CH3NH3TlGe2Cl6 (space group P1), carriers: holes by DFT-HSE06 => hole mass mh along the lowest-mass direction with the HSE06 hybrid functional 0.54 mₑ, maximum effective mass of holes over all directions with the HSE06 hybrid functional 1.96 mₑ, assured m*_DOS,h (HSE06) 0.97 mₑ, p-type Fermi surface complexity factor calculated with the HSE06 hybrid functional 1.2, assured Nv*K* for holes (HSE06) 1.2, minimum same-k energy spacing between the topmost valence band and the next near the valence band maximum in HSE06 1.39 eV
AlIn3Tl4S8 (space group Cc), carriers: holes by DFT-HSE06 => hole mass mh along the lowest-mass direction with the HSE06 hybrid functional 0.29 mₑ, maximum effective mass of holes over all directions with the HSE06 hybrid functional 0.78 mₑ, assured m*_DOS,h (HSE06) 0.52 mₑ, p-type Fermi surface complexity factor calculated with the HSE06 hybrid functional 1.1, assured Nv*K* for holes (HSE06) 1.1, minimum same-k energy spacing between the topmost valence band and the next near the valence band maximum in HSE06 0.33 eV
BeZnMg2Te4 (space group Pc), carriers: holes by DFT-HSE06 => hole mass mh along the lowest-mass direction with the HSE06 hybrid functional 0.54 mₑ, maximum effective mass of holes over all directions with the HSE06 hybrid functional 1.06 mₑ, assured m*_DOS,h (HSE06) 0.65 mₑ, p-type Fermi surface complexity factor calculated with the HSE06 hybrid functional 0.9, assured Nv*K* for holes (HSE06) 0.9, minimum same-k energy spacing between the topmost valence band and the next near the valence band maximum in HSE06 0.03 eV
AgGeNH3I3 (space group Cc), carriers: holes by DFT-HSE06 => hole mass mh along the lowest-mass direction with the HSE06 hybrid functional 0.38 mₑ, maximum effective mass of holes over all directions with the HSE06 hybrid functional 0.62 mₑ, assured m*_DOS,h (HSE06) 0.47 mₑ, p-type Fermi surface complexity factor calculated with the HSE06 hybrid functional 0.9, assured Nv*K* for holes (HSE06) 0.9, minimum same-k energy spacing between the topmost valence band and the next near the valence band maximum in HSE06 0.21 eV
Ag2BeSiSe2S2 (space group Pc), carriers: holes by DFT-HSE06 => hole mass mh along the lowest-mass direction with the HSE06 hybrid functional 0.29 mₑ, maximum effective mass of holes over all directions with the HSE06 hybrid functional 1.46 mₑ, assured m*_DOS,h (HSE06) 0.80 mₑ, p-type Fermi surface complexity factor calculated with the HSE06 hybrid functional 1.6, assured Nv*K* for holes (HSE06) 1.6, minimum same-k energy spacing between the topmost valence band and the next near the valence band maximum in HSE06 0.02 eV
IrSbS (space group Pca21), carriers: holes by DFT-HSE06 => hole mass mh along the lowest-mass direction with the HSE06 hybrid functional 0.68 mₑ, maximum effective mass of holes over all directions with the HSE06 hybrid functional 0.87 mₑ, assured m*_DOS,h (HSE06) 1.35 mₑ, p-type Fermi surface complexity factor calculated with the HSE06 hybrid functional 3.2, assured Nv*K* for holes (HSE06) 2.1, minimum same-k energy spacing between the topmost valence band and the next near the valence band maximum in HSE06 0.08 eV
In3ScTl4S8 (space group Cc), carriers: holes by DFT-HSE06 => hole mass mh along the lowest-mass direction with the HSE06 hybrid functional 1.32 mₑ, maximum effective mass of holes over all directions with the HSE06 hybrid functional 1.60 mₑ, assured m*_DOS,h (HSE06) 1.18 mₑ, p-type Fermi surface complexity factor calculated with the HSE06 hybrid functional 0.7, assured Nv*K* for holes (HSE06) 0.7, minimum same-k energy spacing between the topmost valence band and the next near the valence band maximum in HSE06 0.03 eV
AgCuMgSiTe4 (space group I-4), carriers: holes by DFT-HSE06 => hole mass mh along the lowest-mass direction with the HSE06 hybrid functional 0.37 mₑ, maximum effective mass of holes over all directions with the HSE06 hybrid functional 0.57 mₑ, assured m*_DOS,h (HSE06) 0.44 mₑ, p-type Fermi surface complexity factor calculated with the HSE06 hybrid functional 0.9, assured Nv*K* for holes (HSE06) 0.9, minimum same-k energy spacing between the topmost valence band and the next near the valence band maximum in HSE06 0.06 eV
Mg4As2Te (space group Fd-3m), carriers: holes by DFT-HSE06 => hole mass mh along the lowest-mass direction with the HSE06 hybrid functional 0.81 mₑ, maximum effective mass of holes over all directions with the HSE06 hybrid functional 0.81 mₑ, assured m*_DOS,h (HSE06) 1.09 mₑ, p-type Fermi surface complexity factor calculated with the HSE06 hybrid functional 1.6, assured Nv*K* for holes (HSE06) 1.6, minimum same-k energy spacing between the topmost valence band and the next near the valence band maximum in HSE06 0.00 eV
CH3NH3TlGe2Cl5F (space group P1), carriers: holes by DFT-HSE06 => hole mass mh along the lowest-mass direction with the HSE06 hybrid functional 0.40 mₑ, maximum effective mass of holes over all directions with the HSE06 hybrid functional 1.42 mₑ, assured m*_DOS,h (HSE06) 0.82 mₑ, p-type Fermi surface complexity factor calculated with the HSE06 hybrid functional 1.2, assured Nv*K* for holes (HSE06) 1.2, minimum same-k energy spacing between the topmost valence band and the next near the valence band maximum in HSE06 0.76 eV
AlZn2AgSe3S (space group Cm), carriers: holes by DFT-HSE06 => hole mass mh along the lowest-mass direction with the HSE06 hybrid functional 0.68 mₑ, maximum effective mass of holes over all directions with the HSE06 hybrid functional 1.29 mₑ, assured m*_DOS,h (HSE06) 0.84 mₑ, p-type Fermi surface complexity factor calculated with the HSE06 hybrid functional 1.0, assured Nv*K* for holes (HSE06) 1.0, minimum same-k energy spacing between the topmost valence band and the next near the valence band maximum in HSE06 0.07 eV
Be3TeSe2 (space group Cmc21), carriers: holes by DFT-HSE06 => hole mass mh along the lowest-mass direction with the HSE06 hybrid functional 0.38 mₑ, maximum effective mass of holes over all directions with the HSE06 hybrid functional 0.97 mₑ, assured m*_DOS,h (HSE06) 0.52 mₑ, p-type Fermi surface complexity factor calculated with the HSE06 hybrid functional 0.9, assured Nv*K* for holes (HSE06) 0.9, minimum same-k energy spacing between the topmost valence band and the next near the valence band maximum in HSE06 0.08 eV
Sn3Ag4Ca2GeCl16 (space group P1), carriers: holes by DFT-HSE06 => hole mass mh along the lowest-mass direction with the HSE06 hybrid functional 0.40 mₑ, maximum effective mass of holes over all directions with the HSE06 hybrid functional 6.58 mₑ, assured m*_DOS,h (HSE06) 0.90 mₑ, p-type Fermi surface complexity factor calculated with the HSE06 hybrid functional 1.6, assured Nv*K* for holes (HSE06) 1.6, minimum same-k energy spacing between the topmost valence band and the next near the valence band maximum in HSE06 0.23 eV
Ga4BeP4Se (space group Pmn21), carriers: holes by DFT-HSE06 => hole mass mh along the lowest-mass direction with the HSE06 hybrid functional 0.17 mₑ, maximum effective mass of holes over all directions with the HSE06 hybrid functional 23.46 mₑ, assured m*_DOS,h (HSE06) 0.71 mₑ, p-type Fermi surface complexity factor calculated with the HSE06 hybrid functional 2.5, assured Nv*K* for holes (HSE06) 2.5, minimum same-k energy spacing between the topmost valence band and the next near the valence band maximum in HSE06 0.06 eV
SnAg4Ge3P4H12I12 (space group P1), carriers: holes by DFT-HSE06 => hole mass mh along the lowest-mass direction with the HSE06 hybrid functional 0.41 mₑ, maximum effective mass of holes over all directions with the HSE06 hybrid functional 0.75 mₑ, assured m*_DOS,h (HSE06) 0.47 mₑ, p-type Fermi surface complexity factor calculated with the HSE06 hybrid functional 0.9, assured Nv*K* for holes (HSE06) 0.9, minimum same-k energy spacing between the topmost valence band and the next near the valence band maximum in HSE06 0.32 eV
Be2ZnCdTe4 (space group Pc), carriers: holes by DFT-HSE06 => hole mass mh along the lowest-mass direction with the HSE06 hybrid functional 0.35 mₑ, maximum effective mass of holes over all directions with the HSE06 hybrid functional 0.96 mₑ, assured m*_DOS,h (HSE06) 0.43 mₑ, p-type Fermi surface complexity factor calculated with the HSE06 hybrid functional 0.9, assured Nv*K* for holes (HSE06) 0.9, minimum same-k energy spacing between the topmost valence band and the next near the valence band maximum in HSE06 0.07 eV
Be4ZrN4 (space group C2/c), carriers: holes by DFT-HSE06 => hole mass mh along the lowest-mass direction with the HSE06 hybrid functional 0.50 mₑ, maximum effective mass of holes over all directions with the HSE06 hybrid functional 25.09 mₑ, assured m*_DOS,h (HSE06) 2.03 mₑ, p-type Fermi surface complexity factor calculated with the HSE06 hybrid functional 2.1, assured Nv*K* for holes (HSE06) 2.1, minimum same-k energy spacing between the topmost valence band and the next near the valence band maximum in HSE06 0.23 eV